Calculated properties

1. CaLaSi₄ [I4̄m2]: SOGGA density of states within about 0.2 eV of the Fermi energy 0.390 states/eV per atom
2. CdPt₃ [P4/mmm], lattice parameters set to Pt₃Au values: BEEF-vdW density of states within about 0.2 eV of the Fermi energy 1.169 states/eV per atom, mean Fermi velocity ⟨v_F⟩ 3.396 10⁵ m/s
3. CCuLa₂Rh [P4/mmm]: vdW-DF2 density of states within about 0.2 eV of the Fermi energy 0.566 states/eV per atom
4. AgLaSrY [P4mm]: WC density of states within about 0.2 eV of the Fermi energy 1.130 states/eV per atom, mean Fermi velocity ⟨v_F⟩ 2.774 10⁵ m/s
5. V4Nb [R-3m]: PBEsol density of states within about 0.2 eV of the Fermi energy 1.664 states/eV per atom, isotropic shear modulus μ (Hill approximation) 32.04 GPa, VRH-averaged elastic modulus E 91.03 GPa, elastic stiffness constant C11 232.8 GPa, elastic stiffness constant C12 166.5 GPa, elastic stiffness constant C13 176.3 GPa
6. InSb₂Sn [R3̄m]: OFR2 (remark: doubtful) density of states within about 0.2 eV of the Fermi energy 0.504 states/eV per atom
7. HfMgSc₂ [P4/mmm]: MS1 density of states within about 0.2 eV of the Fermi energy 0.900 states/eV per atom, mean Fermi velocity ⟨v_F⟩ 2.556 10⁵ m/s
8. Ag₂Sb [Fm3̄m]: PBEsol density of states within about 0.2 eV of the Fermi energy 0.372 states/eV per atom, mean Fermi velocity ⟨v_F⟩ 9.321 10⁵ m/s
9. Au₂Ge₂Y [I4/mmm], at p = 6 GPa: PBEsol density of states within about 0.2 eV of the Fermi energy 0.232 states/eV per atom
10. C₄Mo₂SiZr [P3m1], +1% equibiaxial strain in (101̄0), other strain components zero: TPSS density of states within about 0.2 eV of the Fermi energy 0.347 states/eV per atom
11. IrMnPtV [Pmmm]: PBEsol+SOC (remark: doubtful) density of states within about 0.2 eV of the Fermi energy 0.664 states/eV per atom, largest on-site spin moment 2.227 μB, magnitude of the largest atomic orbital magnetic moment 0.066 μB
12. S₂Se₂WZr [P3m1], lattice parameters set to WVS₂Se₂ values: r2SCAN density of states within about 0.2 eV of the Fermi energy 0.230 states/eV per atom
13. MoNZr [P4/nmm]: r2SCAN+SOC density of states within about 0.2 eV of the Fermi energy 0.391 states/eV per atom
14. A15 PdTi₃: LDA density of states within about 0.2 eV of the Fermi energy 1.283 states/eV per atom
15. CGe₃ [R3̄m], +2.4% biaxial strain parallel to (0001): GFN1-xTB (tight binding) density of states within about 0.2 eV of the Fermi energy 0.097 states/eV per atom, E_strain 11.65 meV/atom, average in-plane normal stress (+ tensile, − compressive) 3.897 GPa
16. Au₅Cr [P2/m]: r2SCAN+rVV10 (remark: not the ground state) density of states within about 0.2 eV of the Fermi energy 0.325 states/eV per atom, spin polarisation in the vicinity of the Fermi level 2.33 %, largest on-site spin moment 3.964 μB